DFT results

With DD-PBE0 on HSE06 geometries, we obtain for a pair made of a Sn substitutional on Ga and a Ga monovacancy in gallium nitride (GaN) (q = +1, S = 3/2, approximate Cs symmetry) (remark: the ground state is unsure) a total spin-up minus spin-down population of the Ga atoms of -0.02 electrons, a total spin-up minus spin-down population of the N atoms of 3.02 electrons and a total spin-up minus spin-down population of the Sn atoms of 0.00 electrons.